Calculated properties

[r2SCAN] Cl₂Cs₂F₄Ti (No. 12), at 2 GPa: average volume per atom = 21.2 Å³ per atom
[PBEsol] BrO₆PtRb (No. 149) (remark: doubtful): static dielectric constant = 9.6
[HSE06] BiCs₂N₂Sb (No. 8) (remark: doubtful: it relaxed to a cell whose proportions differ from the given one's by over 8%): average volume per atom = 41.9 Å³ per atom
[WC] SnSi3Ge6 (Cm) (remark: doubtful: it includes the strain energy of another functional's geometry): formation enthalpy = 0.04 eV per atom
[PBEsol] CdInPS (No. 160): formation enthalpy = -0.40 eV per atom
[LDA] magnesium vanadium iodide (MgVI₄) (No. 166): largest local magnetic moment (spin contribution) = 2.623 μ_B
[BEEF-vdW] RbAgTiF6 (P312): VRH shear modulus G = 7.17 GPa, E_Hill = 19.28 GPa, stiffness matrix element C11 = 42.87 GPa, stiffness matrix element C12 = 30.49 GPa, stiffness matrix element C13 = 13.30 GPa
[r2SCAN] lithium manganese tin selenide (Li₂MnSnSe₄) (No. 82), -1.5% biaxial strain in the (001) plane: maximum phonon frequency at Γ (simulation cell) = 351.4 cm-1, largest local magnetic moment (spin contribution) = 4.408 μ_B, E(ε) − E(0) = 1.179 meV atom⁻¹, average of the two in-plane principal stresses (tension taken as positive) = -0.504 GPa
[r²SCAN+SOC] hafnium iron nickel silicide (HfFeNiSi₂) (No. 119), -2.4% uniaxial strain along [001]: density of states N(E) averaged over approximately E_F ± 0.2 eV = 0.537 states/eV per atom, E(ε) − E(0) = 7.059 meV atom⁻¹, uniaxial stress (tension positive) = -6.512 GPa
[r²SCAN+rVV10] intermetallic YMoPb (No. 129), on the lattice of YMoGe: calculated band gap E_g = 0.00 eV
[LDA] GeO₆Y₂Zn (No. 146): average volume per atom = 11.0 Å³ per atom
[RPA@r²SCAN] Ca2AlTaO6 (Fm-3m): formation enthalpy = -3.32 eV per atom
[PBEsol] BeHg2Te3 (P3m1): bulk modulus B_0 = 45 GPa
[PBEsol] beryllium mercury zinc selenide (Be₂HgZnSe₄) (No. 8): formation enthalpy = -0.54 eV per atom
[PBEsol] Al₂In₃P₄Sb (No. 160), +4.5% biaxial strain in the (0001) plane: lowest Γ-point phonon frequency excluding acoustic modes (imaginary reported as negative) = 31.42 cm-1
[HSE12] C₅NV₃Zr₃ (No. 123): density of states N(E) averaged over approximately E_F ± 0.4 eV = 0.198 states/eV per atom, largest local magnetic moment (spin contribution) = 1.247 μ_B
[LDA] yttrium aluminum fluoride (YAlF₆) (No. 225): formation enthalpy = -4.06 eV per atom
[PBEsol] titanium vanadium phosphide (TiVP) (No. 189) (remark: without LO-TO splitting): ω_max(Γ) = 479 cm-1
[HSE06+BSE] lunar caustic (AgNO₃) (No. 18): binding energy of the lowest zero-momentum exciton = 1.454 eV, lowest optically allowed excitonic transition energy = 2.688 eV
[PET-MAD-S 1.6 (machine-learned potential)] intermetallic IrPdMg₂ (No. 225): average volume per atom = 15.1 Å³ per atom
[r²SCAN0] barium calcium sulfide (Ba₂CaS₃) (No. 164): calculated band gap E_g = 3.95 eV
[HISS] magnesium zirconium oxide (Mg₂ZrO₄) (No. 74): calculated lowest direct band-gap energy E_dir = 6.382 eV
[r2SCAN] indium tin sulfide (In₂SnS) (No. 122), +2.25% uniaxial strain along [110]: mean strain normal to the load axis = -0.645 %
[HSE06] GePb₅Te₆ (No. 12) (remark: doubtful: it includes the strain energy of another functional's geometry): formation enthalpy = -0.38 eV per atom